Within HSE06 hybrid DFT, a C-on-Ta substitution (C_Ta) in a-Ta28.57O71.43 (averaged over sites) (remark: this method failed its lab check; a learned potential made the glass; the carrier often lies away from the defect) is found to have an acceptor ionization energy (0/-) of 1.09 eV, a transition level ε(0/-) measured down from the CBM of 3.79 eV, a transition level ε(-/2-) measured from the VBM of 4.63 eV, a transition level ε(-/2-) measured down from the CBM of 0.25 eV, a transition level ε(2-/3-) measured from the VBM of 4.30 eV and a transition level ε(2-/3-) measured down from the CBM of 0.58 eV.
amorphous 31.4In2O3·40.9ZnO·14.6Ga2O3·13.1HfO2 was studied in r2SCAN with HSE06's shift (remark: a learned potential made the glass), where its refractive index at a wavelength of 633 nm equals 2.050.